The band of the O-C stretch of CH2 bonded to C and O (mixed with the C-C stretch of CH3 bonded to C; one mode per cell) at the reacting site after the step O-H* + SiMe3(OEt) → O-SiMe2(OEt)* + CH4 on hydroxylated α-cristobalite SiO2(101) (single silanols, 4.9 OH/nm²) (1.6 nm² surface cell) was studied in PBEsol (remark: the product may have lower forms), where its average length of the stretching bonds equals 1.448 angstrom.
Within r2SCAN+rVV10, the band of the O-H stretch of OH bonded to Ga (one mode per cell) at the reacting site after the step O-H* + O-AlMe2* → (O)2AlMe* + CH4 (earlier: AlMe3 monomer binds at O-H and loses Me as CH4) on amorphous InGaZnO4 surface carrying 6.9 × 10¹⁴ OH/cm² (1.2 nm² surface cell) (remark: one small patch, and a learned potential made the glass; the product may have lower forms) is found to have an average length of the stretching bonds of 0.962 angstrom.
Within PBEsol, the band of the Si-O stretch of O bonded to two Hf and Si (mixed with the skeletal bend at Si bonded to three C and O; one mode per cell) at the reacting site after the step SiMe3Cl → SiMe3* + Cl* on adsorbate-free monoclinic HfO2(-111) (1.3 nm² surface cell) (remark: the product may have lower forms) is found to have an average length of the stretching bonds of 1.688 angstrom.
The band of the antisymmetric C-H stretch of CH3 bonded to Si (2 modes per cell) at the reacting site after the step SiMe3(NMe2) → SiMe3* + NMe2* on clean Mo(110) (1.1 nm² surface cell) was studied in PBEsol (remark: the product may have lower forms), where its average length of the stretching bonds equals 1.103 angstrom.
Within rev-vdW-DF2, the band of the symmetric N-H stretch of hydrogen-bonded NH2 bonded to Si (one mode per cell) at the reacting site after the step Ru(dmbd)(CO)3 → Ru(dmbd)(CO)2* + CO (dmbd = 2,3-dimethylbutadiene) on NH2/NH-terminated β-Si3N4(0001) (6.0 NH2 nm⁻², 6.0 NH nm⁻²) (1.5 nm² surface cell) (remark: the product may have lower forms) is found to have an average length of the stretching bonds of 1.018 angstrom.
The band of the symmetric Si-C stretch of CH3 bonded to Si (one mode per cell) at the reacting site before the step O-SiMe3* + Al2Me6 → O-Al2Me5* + SiMe4 (earlier: SiMe3(NMe2) binds at O-H and loses NMe2 as HNMe2) on hydroxylated α-Al2O3(0001), with 15.3 bridging OH per nm² (1.4 nm² cell) was studied in rev-vdW-DF2, where its average length of the stretching bonds equals 1.894 angstrom.
Within rev-vdW-DF2, the band of the Si-H stretch of SiH3 bonded to Ge (one mode per cell) at the reacting site after the step Si2H6(g) → SiH3* + SiH3* (at two bonded surface atoms (bare Si and bare Ge)) on Si(110) with adsorbed H covering the rest of the surface (1.3 nm² surface cell) (remark: the product may have lower forms) is found to have an average length of the stretching bonds of 1.490 angstrom.